{"compound": "PtCoOSe", "space_group": "R3m", "system": "-2.4% biaxial strain in the (10-10) plane", "method": "PBE", "near-Fermi-level density of states (DOS, window half-width ≈ 0.2 eV) [states/eV per atom]": 0.425, "⟨vF⟩ [10⁵ m/s]": 3.237, "average in-plane stress (σxx + σyy)/2 (tensile > 0) [GPa]": -7.469}
{"compound": "Cs4RhCuC4", "space_group": "P-3m1", "system": "+3% biaxial strain in the (11-20) plane", "method": "PBEsol", "a-axis length [angstrom]": 5.732, "lattice parameter c [angstrom]": 10.44, "volumetric mass density [g/cc]": 4.285, "mean nearest-neighbour (NN) spacing [angstrom]": 2.223, "shortest C nearest-neighbour distance [angstrom]": 1.292, "longest C–neighbour distance in the first coordination sphere [angstrom]": 1.292}